optB88-vdW//rev-vdW-DF2 predicts that the reaction of adsorbed AlH₃Cl with adsorbed IrCl₂ to form adsorbed AlH₂Cl and IrHCl₂ on Ir(111) (remark: this method puts whole depositions too far uphill; a bond is so stretched that an adsorbate may be little more than its pieces) has a reaction energy at infinite separation of the adsorbed species of -0.09 eV. ωB97M-V//ωB97X-D3(BJ) predicts that the gas-phase dissociative ionization e⁻ + HfCp(NH2)3 → Hf(NH2)3 + Cp⁺ + 2 e⁻ (remark: not checked against measurements) has a thermochemical onset at 0 K of 12.72 eV. ωB97X-D3(BJ) predicts that the Mo(NH₂)Cl₄···SiCl(NH₂)₃ product complex formed from MoCl₅ and Si(NH₂)₄ in the gas phase (doublet; second reactant: a molecular model of an amino group; surface modeled: silicon nitride) has a distance between the Mo and Cl atoms whose bond is broken in the reaction of 4.15 angstrom, a bond order (Mayer) of the Mo–Cl bond broken on going from reactants to products of 0.00, a distance between the Si and N atoms whose bond is broken in the reaction of 3.36 angstrom, a bond order (Mayer) of the Si–N bond broken on going from reactants to products of 0.03, a Mo–N separation for the bond created by the reaction of 1.90 angstrom and a bond order (Mayer) of the Mo–N bond formed on going from reactants to products of 1.38. HSE06 on r2SCAN geometries gives an O atom (bonded to 2 In and 1 Zn; 2.53 Å from the defect) at an O vacancy holding two H (charge 0; as two H on metals; the missing O was bonded to 3 In and 1 Zn; nearest metals Zn at 1.9 Å, In at 2.1 Å, In at 2.2 Å, In at 2.7 Å and Zn at 3.2 Å) in amorphous In-Zn oxide (In:Zn = 1:1) (remark: such values missed their lab check; a learned potential made the glass; the sign means little, as η is near 1) a NQCC C_Q for ¹⁷O of 3.54 MHz.